The (1 1 1) surface plane of Cu₃Si (tricopper silicide) (Pm3̄m, no. 221) (8.3 Å slab) was studied in HSE03, where its electronic DOS in a window of about ±0.2 eV centered on the Fermi energy equals 0.308 states/eV per atom. Within r2SCAN, the (1 0 0) surface plane of BaCu₂Si (Pmmn, no. 59) (12.5 Å slab) (remark: doubtful) is found to have an electronic DOS in a window of about ±0.2 eV centered on the Fermi energy of 0.303 states/eV per atom.